trigonal ordered YAs₀.₅Sb₀.₅ [P-3m1, no. 164]
functional: hybrid DFT (HSE06)
remark: doubtful: it includes the strain energy of another functional's geometry
total energy with respect to the P63/mmc-ordered phase: 36.54 meV atom⁻¹

trigonal MoVP₂ [P3m1, no. 156]
functional: DFT (LDA)
remark: doubtful: it includes the strain energy of another functional's geometry
total energy with respect to the P63/mmc-ordered phase: 45.36 meV atom⁻¹

ScNbN2 [P-6m2]
functional: BLYP
remark: doubtful: it includes the strain energy of another functional's geometry
total energy with respect to the P63/mmc-ordered phase: 162.6 meV atom⁻¹

trigonal TaLiO₂ [P3m1, no. 156], P3m1 ordering, 38% unlike pairs
functional: SCAN
remark: doubtful: it includes the strain energy of another functional's geometry
total energy with respect to the P63/mmc-ordered phase: 309.8 meV atom⁻¹

trigonal TaYN₂ [P3m1, no. 156], P3m1 ordering, 12% unlike pairs
functional: SCAN+rVV10
remark: doubtful: it includes the strain energy of another functional's geometry
total energy with respect to the P63/mmc-ordered phase: 263.5 meV atom⁻¹

Sc2GeTe [P3m1], P3m1 order with 38% unlike pairs
functional: DFT (LDA)
remark: doubtful: it includes the strain energy of another functional's geometry
total energy with respect to the P63/mmc-ordered phase: 132.1 meV atom⁻¹

hexagonal MoMgN₂ [P-6m2, no. 187]
functional: rSCAN
remark: doubtful: it includes the strain energy of another functional's geometry
total energy with respect to the P63/mmc-ordered phase: 486.6 meV atom⁻¹

hexagonal WFeP₂ [P-6m2, no. 187]
functional: DFT (r2SCAN)
total energy with respect to the P63/mmc-ordered phase: 63.27 meV atom⁻¹